Calculated properties

| Crystal | Symmetry | System | Method | Remark | Result |
|---|---|---|---|---|---|
| Be₃ZnSe₄ | P4̄3m | Bi atom occupying a Se lattice site, 1 in 32 | MS0 | - | total spin moment ms of the cell 0.997 μ_B; max. atomic spin moment ms 0.266 μ_B |
| M-YTaO4 | C2/c | Te substituting for Ta, 1 in 4 | MS2 | - | total spin moment ms of the cell 1 μ_B; max. atomic spin moment ms 0.186 μ_B |
| cinnabar-type HgSe | - | Mn atom occupying a Hg lattice site, 1 in 12 | rVV10 | - | total spin moment ms of the cell 5 μ_B; max. atomic spin moment ms 4.229 μ_B |
| PbB2ZrO6 | R-3 | neutral B interstitial, 30-atom cell | BEEF-vdW | - | total spin moment ms of the cell 1 μ_B; max. atomic spin moment ms 0.170 μ_B |
| BaCF | C2/m | B atom occupying a C lattice site, 1 in 8 | HLE17 | - | total spin moment ms of the cell 0.998 μ_B; max. atomic spin moment ms 0.517 μ_B |
| B-type Sc₂O₃ | C2/m | Pd atom occupying a Sc lattice site (site 3 of 3), 1 in 12 | DFT (r2SCAN) | - | total spin moment ms of the cell 1 μ_B; max. atomic spin moment ms 0.573 μ_B |
| CdI₃ | C2 | Se atom occupying an I lattice site (site 2 of 4), 1 in 36 | DFT-PBEsol | - | total spin moment ms of the cell 1 μ_B; max. atomic spin moment ms 0.504 μ_B |
| KInBr₃ | P3̄ | Sr atom occupying a K lattice site (9-fold site), 1 in 8 | DFT-PBEsol | doubtful: the moment doesn't fit the electron count, so bands are partly filled on this k-mesh | total spin moment ms of the cell 0.763 μ_B; max. atomic spin moment ms 0.132 μ_B |
| BiTeO₄ | P1 | Sb atom occupying a Te lattice site (3-fold site), 1 in 8 | OFR2 | - | total spin moment ms of the cell 1 μ_B; max. atomic spin moment ms 0.242 μ_B |
| Fr₂TlRhF₆ | Fm3̄m | Zn atom occupying a Tl lattice site, 1 in 4 | hybrid DFT (HSE06) | doubtful | total spin moment ms of the cell 1 μ_B; calculated max. energy gap near EF 0.816 eV |
| kesterite-type Cu₂ZnSnS₄ | - | Mn atom occupying a Zn lattice site, 1 in 4 | DFT-PBEsol | - | total spin moment ms of the cell 4.961 μ_B; max. atomic spin moment ms 3.959 μ_B |
| Cd₆S₅Se | P31m | neutral missing Cd atom (site 2 of 3), 36-atom cell | DFT (LDA) | doubtful: the moment doesn't fit the electron count, so bands are partly filled on this k-mesh | total spin moment ms of the cell 0.815 μ_B; max. atomic spin moment ms 0.170 μ_B |
| Cs₂K₂HgAs₂ | R3̄m | neutral Hg on the As site, 28-atom cell | DFT (LDA) | doubtful | total spin moment ms of the cell 0.280 μ_B; max. atomic spin moment ms 0.017 μ_B |
| M-type LuTaO₄ | C2/c | Ni atom occupying a Ta lattice site, 1 in 4 | DFT (r2SCAN) | - | total spin moment ms of the cell 1 μ_B; max. atomic spin moment ms 0.268 μ_B |
| FeIn₂O₄ | I4₁/amd | neutral missing Fe atom, 28-atom cell | HISS | - | total spin moment ms of the cell 14 μ_B; max. atomic spin moment ms 4.095 μ_B |
| GaAl₅As₅Sb | P3m1 | neutral As on the Al site (site 1 of 5), 48-atom cell | DFT-PBEsol | doubtful | total spin moment ms of the cell 0.159 μ_B; max. atomic spin moment ms 0.017 μ_B |